Relaxed structures from a DFT study of H2 adsorbed on Si-terminated IrSi(011) (axes b < a < c) precovered with 15.3 Si per nm²

They can include metastable forms and reference structures, such as a clean host or a free molecule. Learned potentials proposed many of the starting structures, and made any amorphous part.

A slab (H2Ir48Si72), relaxed in rev-vdW-DF2 with the first 48 atoms held:
122
Lattice="13.176 0 0 -5.5698 11.9409 0 0 0 25" pbc="T T F"
Si 6.923 2.416 6
Si -0.296 2.818 6
Si 2.237 5.401 6
Si 8.194 5.803 6
Si -2.449 8.386 6
Si 3.507 8.788 6
Si 6.04 11.371 6
Si -1.179 11.774 6
Ir 0.398 0.6 6.788
Ir 4.62 2.107 6.788
Ir 8.888 3.585 6.788
Ir -0.066 5.092 6.788
Ir 4.201 6.571 6.788
Ir 8.423 8.078 6.788
Ir -0.485 9.556 6.788
Ir 3.737 11.063 6.788
Ir 6.696 0.194 7.05
Ir 10.963 1.672 7.05
Ir 2.009 3.179 7.05
Ir 6.277 4.657 7.05
Ir -2.677 6.164 7.05
Ir 1.59 7.643 7.05
Ir 5.812 9.15 7.05
Ir -3.096 10.628 7.05
Si 2.703 0.961 7.837
Si 8.66 1.364 7.837
Si 11.193 3.947 7.837
Si 3.973 4.349 7.837
Si 6.506 6.932 7.837
Si -0.713 7.334 7.837
Si 1.82 9.917 7.837
Si 7.777 10.319 7.837
Si 12.434 0.724 8.916
Si 5.215 1.126 8.916
Si 7.747 3.709 8.916
Si 0.528 4.111 8.916
Si 3.061 6.694 8.916
Si 9.018 7.096 8.916
Si -1.625 9.68 8.916
Si 4.331 10.082 8.916
Ir 10.131 0.415 9.704
Ir 1.222 1.894 9.704
Ir 5.444 3.401 9.704
Ir 9.712 4.879 9.704
Ir 0.758 6.386 9.704
Ir 5.025 7.864 9.704
Ir -3.929 9.371 9.704
Ir 0.339 10.849 9.704
Ir -1.365 2.994 9.915
Ir 3.323 0.026 10.014
Ir 7.526 1.504 10.002
Ir 2.82 4.488 9.96
Ir 7.104 5.972 10.038
Ir -1.829 7.48 10
Ir 2.433 8.952 9.968
Ir 6.649 10.457 9.956
Si 9.517 2.668 10.646
Si 3.469 2.324 10.717
Si 7.303 8.264 10.725
Si 0.185 8.6 10.726
Si -4.552 11.621 10.722
Si -1.153 5.238 10.763
Si 4.805 5.623 10.761
Si 2.614 11.221 10.771
Si 0.166 2.083 11.812
Si 8.531 4.979 11.813
Si 1.379 5.509 11.848
Si 3.92 8.013 11.828
Si -3.343 8.339 11.838
Si -0.792 10.997 11.832
Si 5.167 11.332 11.791
Si 6.02 2.478 11.855
Ir 11.02 1.69 12.4
Ir -2.686 6.129 12.603
Ir 5.87 9.198 12.624
Ir -3.101 10.635 12.572
Ir 6.704 0.235 12.703
Ir 8.305 2.682 12.73
Ir 1.659 7.767 12.746
Ir 4.06 1.254 12.752
Ir 2.023 3.317 12.807
Ir 3.664 5.801 12.839
Ir 7.875 7.191 12.816
Ir -1.074 8.704 12.757
Ir 7.469 11.725 12.846
Ir 6.27 4.718 12.873
Ir 3.264 10.257 12.9
Ir -0.585 4.353 13.025
Si 10.336 3.727 13.538
Si 9.162 0.565 13.57
Si 8.202 9.5 13.619
Si 0.871 9.979 13.593
Si 1.82 0.941 13.691
Si 4.348 3.523 13.657
Si -0.361 6.63 13.674
Si 5.591 6.991 13.669
Si 12.049 1.291 14.607
Si 7.88 4.143 14.726
Si 0.533 3.083 14.805
Si 9.55 5.893 14.825
Si 4.997 9.248 14.883
Si 1.914 6.783 14.984
Si -2.81 10.412 14.992
Si 6.521 0.435 15.131
Si 2.433 4.444 15.081
Si 2.651 9.001 15.103
Si 4.462 1.501 15.237
Si 6.684 10.884 15.224
Si 7.949 7.518 15.349
Si -0.949 8.987 15.275
Si 8.381 1.894 15.418
Si 5.845 5.024 15.392
Si -1.446 4.941 15.48
Si 10.619 2.802 15.849
Si 2.443 0.599 15.979
Si -0.187 6.866 16.171
Si 5.755 7.249 16.202
Si 8.483 9.623 16.171
Si 0.899 10.222 16.166
Si 4.255 3.599 16.311
H 8.281 5.381 18.221
H 8.857 4.924 18.38

A slab (H2Ir48Si72), relaxed in rev-vdW-DF2 with the first 48 atoms held:
122
Lattice="13.176 0 0 -5.5698 11.9409 0 0 0 25" pbc="T T F"
Si 6.923 2.416 6
Si -0.296 2.818 6
Si 2.237 5.401 6
Si 8.194 5.803 6
Si -2.449 8.386 6
Si 3.507 8.788 6
Si 6.04 11.371 6
Si -1.179 11.774 6
Ir 0.398 0.6 6.788
Ir 4.62 2.107 6.788
Ir 8.888 3.585 6.788
Ir -0.066 5.092 6.788
Ir 4.201 6.571 6.788
Ir 8.423 8.078 6.788
Ir -0.485 9.556 6.788
Ir 3.737 11.063 6.788
Ir 6.696 0.194 7.05
Ir 10.963 1.672 7.05
Ir 2.009 3.179 7.05
Ir 6.277 4.657 7.05
Ir -2.677 6.164 7.05
Ir 1.59 7.643 7.05
Ir 5.812 9.15 7.05
Ir -3.096 10.628 7.05
Si 2.703 0.961 7.837
Si 8.66 1.364 7.837
Si 11.193 3.947 7.837
Si 3.973 4.349 7.837
Si 6.506 6.932 7.837
Si -0.713 7.334 7.837
Si 1.82 9.917 7.837
Si 7.777 10.319 7.837
Si 12.434 0.724 8.916
Si 5.215 1.126 8.916
Si 7.747 3.709 8.916
Si 0.528 4.111 8.916
Si 3.061 6.694 8.916
Si 9.018 7.096 8.916
Si -1.625 9.68 8.916
Si 4.331 10.082 8.916
Ir 10.131 0.415 9.704
Ir 1.222 1.894 9.704
Ir 5.444 3.401 9.704
Ir 9.712 4.879 9.704
Ir 0.758 6.386 9.704
Ir 5.025 7.864 9.704
Ir -3.929 9.371 9.704
Ir 0.339 10.849 9.704
Ir -1.365 2.994 9.915
Ir 3.322 0.026 10.014
Ir 7.525 1.504 10.002
Ir 2.82 4.488 9.96
Ir 7.104 5.972 10.038
Ir -1.829 7.48 10
Ir 2.432 8.951 9.968
Ir 6.649 10.457 9.955
Si 9.516 2.668 10.646
Si 3.469 2.324 10.716
Si 7.305 8.263 10.724
Si 0.185 8.6 10.725
Si -4.552 11.621 10.721
Si -1.153 5.238 10.762
Si 4.806 5.623 10.761
Si 2.614 11.22 10.772
Si 0.165 2.082 11.812
Si 8.53 4.978 11.813
Si 1.378 5.508 11.848
Si 3.917 8.012 11.826
Si -3.343 8.339 11.839
Si -0.792 10.997 11.832
Si 5.167 11.332 11.79
Si 6.02 2.478 11.855
Ir 11.019 1.69 12.401
Ir -2.686 6.129 12.603
Ir 5.869 9.195 12.617
Ir -3.102 10.635 12.572
Ir 6.705 0.234 12.703
Ir 8.304 2.681 12.729
Ir 1.658 7.767 12.747
Ir 4.059 1.253 12.751
Ir 2.022 3.316 12.807
Ir 3.663 5.8 12.838
Ir 7.875 7.19 12.819
Ir -1.075 8.704 12.756
Ir 7.468 11.725 12.845
Ir 6.269 4.718 12.874
Ir 3.265 10.257 12.902
Ir -0.586 4.353 13.023
Si 10.335 3.728 13.538
Si 9.162 0.565 13.571
Si 8.201 9.5 13.619
Si 0.87 9.978 13.593
Si 1.82 0.939 13.692
Si 4.347 3.522 13.657
Si -0.362 6.629 13.673
Si 5.589 6.992 13.668
Si 12.045 1.291 14.609
Si 7.877 4.144 14.725
Si 0.53 3.082 14.805
Si 9.545 5.894 14.824
Si 4.993 9.252 14.873
Si 1.911 6.78 14.984
Si -2.813 10.413 14.993
Si 6.519 0.434 15.132
Si 2.43 4.442 15.081
Si 2.647 8.998 15.102
Si 4.458 1.498 15.236
Si 6.682 10.884 15.22
Si -0.953 8.987 15.273
Si 8.378 1.895 15.415
Si 5.842 5.025 15.393
Si 7.943 7.519 15.353
Si -1.449 4.942 15.478
Si 10.614 2.806 15.852
Si 2.438 0.599 15.982
Si -0.19 6.866 16.171
Si 5.746 7.252 16.2
Si 8.478 9.625 16.171
Si 0.896 10.22 16.166
Si 4.253 3.596 16.309
H 4.409 11.612 17.752
H 3.858 11.186 18.037

A slab (H2Ir48Si72), relaxed in rev-vdW-DF2 with the first 48 atoms held:
122
Lattice="13.176 0 0 -5.5698 11.9409 0 0 0 25" pbc="T T F"
Si 6.923 2.416 6
Si -0.296 2.818 6
Si 2.237 5.401 6
Si 8.194 5.803 6
Si -2.449 8.386 6
Si 3.507 8.788 6
Si 6.04 11.371 6
Si -1.179 11.774 6
Ir 0.398 0.6 6.788
Ir 4.62 2.107 6.788
Ir 8.888 3.585 6.788
Ir -0.066 5.092 6.788
Ir 4.201 6.571 6.788
Ir 8.423 8.078 6.788
Ir -0.485 9.556 6.788
Ir 3.737 11.063 6.788
Ir 6.696 0.194 7.05
Ir 10.963 1.672 7.05
Ir 2.009 3.179 7.05
Ir 6.277 4.657 7.05
Ir -2.677 6.164 7.05
Ir 1.59 7.643 7.05
Ir 5.812 9.15 7.05
Ir -3.096 10.628 7.05
Si 2.703 0.961 7.837
Si 8.66 1.364 7.837
Si 11.193 3.947 7.837
Si 3.973 4.349 7.837
Si 6.506 6.932 7.837
Si -0.713 7.334 7.837
Si 1.82 9.917 7.837
Si 7.777 10.319 7.837
Si 12.434 0.724 8.916
Si 5.215 1.126 8.916
Si 7.747 3.709 8.916
Si 0.528 4.111 8.916
Si 3.061 6.694 8.916
Si 9.018 7.096 8.916
Si -1.625 9.68 8.916
Si 4.331 10.082 8.916
Ir 10.131 0.415 9.704
Ir 1.222 1.894 9.704
Ir 5.444 3.401 9.704
Ir 9.712 4.879 9.704
Ir 0.758 6.386 9.704
Ir 5.025 7.864 9.704
Ir -3.929 9.371 9.704
Ir 0.339 10.849 9.704
Ir -1.365 2.994 9.915
Ir 3.323 0.026 10.014
Ir 7.526 1.504 10.002
Ir 2.82 4.488 9.96
Ir 7.104 5.972 10.038
Ir -1.829 7.48 10
Ir 2.433 8.952 9.968
Ir 6.649 10.458 9.956
Si 9.517 2.668 10.646
Si 3.469 2.324 10.718
Si 7.303 8.264 10.725
Si 0.185 8.6 10.726
Si -4.552 11.621 10.722
Si -1.153 5.238 10.763
Si 4.805 5.623 10.761
Si 2.613 11.221 10.771
Si 0.166 2.084 11.811
Si 8.531 4.979 11.813
Si 1.379 5.509 11.848
Si 3.92 8.014 11.828
Si -3.342 8.34 11.838
Si -0.791 10.998 11.832
Si 5.167 11.332 11.791
Si 6.021 2.479 11.855
Ir 11.021 1.69 12.401
Ir -2.686 6.129 12.603
Ir 5.87 9.198 12.624
Ir -3.101 10.635 12.572
Ir 6.704 0.236 12.704
Ir 8.305 2.682 12.73
Ir 1.659 7.768 12.746
Ir 4.06 1.254 12.755
Ir 2.023 3.318 12.807
Ir 3.664 5.802 12.839
Ir 7.875 7.191 12.816
Ir -1.073 8.705 12.757
Ir 7.469 11.725 12.846
Ir 6.27 4.718 12.874
Ir 3.264 10.258 12.9
Ir -0.585 4.354 13.025
Si 10.336 3.727 13.539
Si 9.162 0.565 13.571
Si 8.202 9.5 13.618
Si 0.872 9.979 13.593
Si 1.819 0.942 13.69
Si 4.348 3.524 13.658
Si -0.361 6.631 13.674
Si 5.591 6.991 13.669
Si 12.049 1.291 14.608
Si 7.881 4.144 14.726
Si 0.532 3.084 14.806
Si 9.551 5.893 14.824
Si 4.998 9.248 14.883
Si 1.915 6.783 14.984
Si -2.808 10.41 14.991
Si 6.523 0.435 15.132
Si 2.433 4.444 15.081
Si 2.652 9.002 15.103
Si 4.465 1.503 15.238
Si 6.685 10.884 15.224
Si 7.949 7.519 15.348
Si -0.948 8.987 15.275
Si 8.382 1.895 15.418
Si 5.845 5.024 15.393
Si -1.446 4.942 15.48
Si 10.619 2.802 15.851
Si 2.447 0.597 15.975
Si -0.186 6.865 16.172
Si 5.756 7.25 16.203
Si 8.484 9.623 16.171
Si 0.9 10.222 16.167
Si 4.255 3.6 16.312
H 8.944 5.003 18.309
H 8.4 5.523 18.297

A slab (H2Ir48Si72), relaxed in rev-vdW-DF2 with the first 48 atoms held:
122
Lattice="13.176 0 0 -5.5698 11.9409 0 0 0 25" pbc="T T F"
Si 6.923 2.416 6
Si -0.296 2.818 6
Si 2.237 5.401 6
Si 8.194 5.803 6
Si -2.449 8.386 6
Si 3.507 8.788 6
Si 6.04 11.371 6
Si -1.179 11.774 6
Ir 0.398 0.6 6.788
Ir 4.62 2.107 6.788
Ir 8.888 3.585 6.788
Ir -0.066 5.092 6.788
Ir 4.201 6.571 6.788
Ir 8.423 8.078 6.788
Ir -0.485 9.556 6.788
Ir 3.737 11.063 6.788
Ir 6.696 0.194 7.05
Ir 10.963 1.672 7.05
Ir 2.009 3.179 7.05
Ir 6.277 4.657 7.05
Ir -2.677 6.164 7.05
Ir 1.59 7.643 7.05
Ir 5.812 9.15 7.05
Ir -3.096 10.628 7.05
Si 2.703 0.961 7.837
Si 8.66 1.364 7.837
Si 11.193 3.947 7.837
Si 3.973 4.349 7.837
Si 6.506 6.932 7.837
Si -0.713 7.334 7.837
Si 1.82 9.917 7.837
Si 7.777 10.319 7.837
Si 12.434 0.724 8.916
Si 5.215 1.126 8.916
Si 7.747 3.709 8.916
Si 0.528 4.111 8.916
Si 3.061 6.694 8.916
Si 9.018 7.096 8.916
Si -1.625 9.68 8.916
Si 4.331 10.082 8.916
Ir 10.131 0.415 9.704
Ir 1.222 1.894 9.704
Ir 5.444 3.401 9.704
Ir 9.712 4.879 9.704
Ir 0.758 6.386 9.704
Ir 5.025 7.864 9.704
Ir -3.929 9.371 9.704
Ir 0.339 10.849 9.704
Ir -1.365 2.994 9.915
Ir 3.323 0.026 10.014
Ir 7.525 1.504 10.002
Ir 2.82 4.488 9.96
Ir 7.104 5.972 10.038
Ir -1.829 7.48 10
Ir 2.432 8.952 9.968
Ir 6.649 10.458 9.955
Si 9.516 2.668 10.646
Si 3.469 2.324 10.717
Si 7.305 8.263 10.724
Si 0.185 8.601 10.725
Si -4.552 11.621 10.721
Si -1.153 5.238 10.762
Si 4.806 5.623 10.761
Si 2.614 11.221 10.772
Si 0.165 2.083 11.811
Si 8.531 4.979 11.813
Si 1.378 5.509 11.848
Si 3.917 8.012 11.826
Si -3.343 8.34 11.839
Si -0.792 10.998 11.832
Si 5.167 11.332 11.79
Si 6.02 2.478 11.855
Ir 11.02 1.691 12.402
Ir -2.686 6.13 12.604
Ir 5.869 9.196 12.616
Ir -3.101 10.635 12.572
Ir 6.705 0.235 12.704
Ir 8.304 2.682 12.73
Ir 1.658 7.768 12.747
Ir 4.06 1.253 12.753
Ir 2.022 3.317 12.807
Ir 3.663 5.801 12.839
Ir 7.875 7.191 12.819
Ir -1.075 8.704 12.756
Ir 7.468 11.725 12.845
Ir 6.269 4.719 12.873
Ir 3.265 10.257 12.903
Ir -0.586 4.353 13.024
Si 10.335 3.728 13.539
Si 9.162 0.565 13.572
Si 8.201 9.501 13.619
Si 0.871 9.979 13.593
Si 1.82 0.94 13.691
Si 4.347 3.523 13.657
Si -0.362 6.63 13.673
Si 5.589 6.992 13.668
Si 12.045 1.291 14.609
Si 7.877 4.145 14.724
Si 0.53 3.083 14.805
Si 9.545 5.895 14.824
Si 4.993 9.254 14.873
Si 1.912 6.781 14.984
Si -2.812 10.412 14.993
Si 6.521 0.434 15.133
Si 2.43 4.442 15.081
Si 2.647 8.999 15.103
Si 4.461 1.501 15.237
Si 6.681 10.885 15.22
Si -0.953 8.987 15.273
Si 8.378 1.897 15.414
Si 5.842 5.026 15.393
Si 7.943 7.52 15.353
Si -1.449 4.942 15.478
Si 10.614 2.806 15.852
Si 2.442 0.599 15.979
Si -0.189 6.866 16.171
Si 5.745 7.254 16.201
Si 8.478 9.625 16.171
Si 0.896 10.221 16.166
Si 4.253 3.598 16.31
H 4.368 11.702 17.752
H 3.86 11.197 17.983

A slab (H2Ir48Si72), relaxed in rev-vdW-DF2 with the first 48 atoms held:
122
Lattice="13.176 0 0 -5.5698 11.9409 0 0 0 25" pbc="T T F"
Si 6.923 2.416 6
Si -0.296 2.818 6
Si 2.237 5.401 6
Si 8.194 5.803 6
Si -2.449 8.386 6
Si 3.507 8.788 6
Si 6.04 11.371 6
Si -1.179 11.774 6
Ir 0.398 0.6 6.788
Ir 4.62 2.107 6.788
Ir 8.888 3.585 6.788
Ir -0.066 5.092 6.788
Ir 4.201 6.571 6.788
Ir 8.423 8.078 6.788
Ir -0.485 9.556 6.788
Ir 3.737 11.063 6.788
Ir 6.696 0.194 7.05
Ir 10.963 1.672 7.05
Ir 2.009 3.179 7.05
Ir 6.277 4.657 7.05
Ir -2.677 6.164 7.05
Ir 1.59 7.643 7.05
Ir 5.812 9.15 7.05
Ir -3.096 10.628 7.05
Si 2.703 0.961 7.837
Si 8.66 1.364 7.837
Si 11.193 3.947 7.837
Si 3.973 4.349 7.837
Si 6.506 6.932 7.837
Si -0.713 7.334 7.837
Si 1.82 9.917 7.837
Si 7.777 10.319 7.837
Si 12.434 0.724 8.916
Si 5.215 1.126 8.916
Si 7.747 3.709 8.916
Si 0.528 4.111 8.916
Si 3.061 6.694 8.916
Si 9.018 7.096 8.916
Si -1.625 9.68 8.916
Si 4.331 10.082 8.916
Ir 10.131 0.415 9.704
Ir 1.222 1.894 9.704
Ir 5.444 3.401 9.704
Ir 9.712 4.879 9.704
Ir 0.758 6.386 9.704
Ir 5.025 7.864 9.704
Ir -3.929 9.371 9.704
Ir 0.339 10.849 9.704
Ir -1.365 2.994 9.915
Ir 3.323 0.026 10.014
Ir 7.526 1.504 10.002
Ir 2.82 4.488 9.96
Ir 7.104 5.972 10.038
Ir -1.829 7.48 10
Ir 2.433 8.952 9.968
Ir 6.649 10.458 9.956
Si 9.517 2.668 10.646
Si 3.469 2.324 10.717
Si 7.304 8.264 10.725
Si 0.185 8.6 10.726
Si -4.552 11.621 10.722
Si -1.153 5.238 10.763
Si 4.805 5.623 10.761
Si 2.614 11.221 10.771
Si 0.166 2.084 11.811
Si 8.531 4.979 11.813
Si 1.379 5.509 11.848
Si 3.92 8.013 11.828
Si -3.343 8.34 11.838
Si -0.792 10.998 11.832
Si 5.167 11.332 11.791
Si 6.021 2.478 11.855
Ir 11.021 1.69 12.401
Ir -2.686 6.129 12.602
Ir 5.87 9.198 12.624
Ir -3.101 10.635 12.572
Ir 6.704 0.235 12.703
Ir 8.305 2.682 12.73
Ir 1.659 7.767 12.746
Ir 4.06 1.254 12.753
Ir 2.023 3.317 12.807
Ir 3.664 5.802 12.84
Ir 7.875 7.191 12.816
Ir -1.074 8.704 12.757
Ir 7.469 11.725 12.846
Ir 6.27 4.718 12.874
Ir 3.264 10.257 12.9
Ir -0.585 4.354 13.025
Si 10.336 3.728 13.538
Si 9.162 0.565 13.571
Si 8.202 9.5 13.619
Si 0.871 9.979 13.593
Si 1.82 0.941 13.691
Si 4.348 3.523 13.657
Si -0.361 6.63 13.674
Si 5.591 6.991 13.669
Si 12.05 1.291 14.608
Si 7.881 4.143 14.726
Si 0.533 3.084 14.805
Si 9.551 5.893 14.825
Si 4.997 9.249 14.882
Si 1.915 6.783 14.983
Si -2.809 10.411 14.992
Si 6.522 0.435 15.131
Si 2.433 4.444 15.081
Si 2.651 9.002 15.104
Si 4.463 1.502 15.237
Si 6.685 10.884 15.225
Si 7.949 7.518 15.348
Si -0.949 8.987 15.275
Si 8.381 1.894 15.418
Si 5.845 5.024 15.392
Si -1.446 4.941 15.481
Si 10.619 2.802 15.849
Si 2.445 0.598 15.978
Si -0.186 6.866 16.171
Si 5.755 7.25 16.202
Si 8.483 9.623 16.171
Si 0.9 10.222 16.166
Si 4.255 3.599 16.311
H 8.33 5.415 18.215
H 8.907 4.961 18.384

A slab (H2Ir48Si72), relaxed in rev-vdW-DF2 with the first 48 atoms held:
122
Lattice="13.176 0 0 -5.5698 11.9409 0 0 0 25" pbc="T T F"
Si 6.923 2.416 6
Si -0.296 2.818 6
Si 2.237 5.401 6
Si 8.194 5.803 6
Si -2.449 8.386 6
Si 3.507 8.788 6
Si 6.04 11.371 6
Si -1.179 11.774 6
Ir 0.398 0.6 6.788
Ir 4.62 2.107 6.788
Ir 8.888 3.585 6.788
Ir -0.066 5.092 6.788
Ir 4.201 6.571 6.788
Ir 8.423 8.078 6.788
Ir -0.485 9.556 6.788
Ir 3.737 11.063 6.788
Ir 6.696 0.194 7.05
Ir 10.963 1.672 7.05
Ir 2.009 3.179 7.05
Ir 6.277 4.657 7.05
Ir -2.677 6.164 7.05
Ir 1.59 7.643 7.05
Ir 5.812 9.15 7.05
Ir -3.096 10.628 7.05
Si 2.703 0.961 7.837
Si 8.66 1.364 7.837
Si 11.193 3.947 7.837
Si 3.973 4.349 7.837
Si 6.506 6.932 7.837
Si -0.713 7.334 7.837
Si 1.82 9.917 7.837
Si 7.777 10.319 7.837
Si 12.434 0.724 8.916
Si 5.215 1.126 8.916
Si 7.747 3.709 8.916
Si 0.528 4.111 8.916
Si 3.061 6.694 8.916
Si 9.018 7.096 8.916
Si -1.625 9.68 8.916
Si 4.331 10.082 8.916
Ir 10.131 0.415 9.704
Ir 1.222 1.894 9.704
Ir 5.444 3.401 9.704
Ir 9.712 4.879 9.704
Ir 0.758 6.386 9.704
Ir 5.025 7.864 9.704
Ir -3.929 9.371 9.704
Ir 0.339 10.849 9.704
Ir -1.365 2.994 9.915
Ir 3.323 0.026 10.014
Ir 7.525 1.504 10.002
Ir 2.82 4.488 9.96
Ir 7.104 5.972 10.038
Ir -1.829 7.48 10
Ir 2.432 8.952 9.968
Ir 6.649 10.458 9.955
Si 9.516 2.668 10.646
Si 3.469 2.324 10.717
Si 7.305 8.263 10.724
Si 0.185 8.601 10.726
Si -4.552 11.621 10.721
Si -1.153 5.238 10.763
Si 4.806 5.623 10.761
Si 2.614 11.221 10.772
Si 0.165 2.084 11.811
Si 8.531 4.979 11.813
Si 1.378 5.509 11.848
Si 3.918 8.012 11.826
Si -3.343 8.339 11.839
Si -0.792 10.998 11.832
Si 5.168 11.332 11.79
Si 6.02 2.478 11.855
Ir 11.02 1.69 12.402
Ir -2.686 6.13 12.604
Ir 5.869 9.196 12.617
Ir -3.101 10.635 12.572
Ir 6.705 0.235 12.704
Ir 8.305 2.682 12.73
Ir 1.659 7.768 12.747
Ir 4.06 1.254 12.754
Ir 2.022 3.317 12.807
Ir 3.663 5.801 12.838
Ir 7.875 7.191 12.819
Ir -1.074 8.704 12.757
Ir 7.468 11.725 12.845
Ir 6.27 4.719 12.873
Ir 3.265 10.257 12.901
Ir -0.586 4.353 13.024
Si 10.335 3.728 13.539
Si 9.163 0.565 13.572
Si 8.201 9.5 13.618
Si 0.871 9.979 13.593
Si 1.819 0.941 13.69
Si 4.347 3.523 13.658
Si -0.362 6.63 13.673
Si 5.589 6.992 13.668
Si 12.046 1.291 14.609
Si 7.877 4.144 14.725
Si 0.53 3.083 14.805
Si 9.545 5.894 14.825
Si 4.994 9.252 14.874
Si 1.912 6.781 14.984
Si -2.811 10.411 14.992
Si 6.522 0.434 15.133
Si 2.431 4.443 15.081
Si 2.648 8.999 15.102
Si 4.463 1.502 15.237
Si 6.682 10.884 15.22
Si -0.951 8.987 15.274
Si 8.38 1.895 15.416
Si 5.842 5.026 15.394
Si 7.944 7.52 15.353
Si -1.45 4.943 15.479
Si 10.615 2.805 15.852
Si 2.443 0.599 15.977
Si -0.189 6.866 16.171
Si 5.747 7.253 16.201
Si 8.48 9.626 16.171
Si 0.898 10.22 16.167
Si 4.253 3.599 16.311
H 4.452 11.603 17.807
H 3.828 11.21 17.957
